Q: What does LAK on r2SCAN geometries give for an O atom (bonded to 1 In, 1 Ga and 1 Zn; 3.09 Å from the defect) at interstitial H (charge +1; as a hydroxyl; nearest metals Zn at 2.3 Å, Ga at 2.4 Å, Zn at 2.8 Å, In at 3.0 Å and Ga at 3.1 Å) in amorphous InGaZnO4 (remark: such values missed their lab check; a learned potential made the glass; the structure isn't a minimum in HSE06; includes a lasting rearrangement of the glass)?
A: The electric quadrupole coupling constant C_Q of the O-17 nucleus is 4.72 MHz.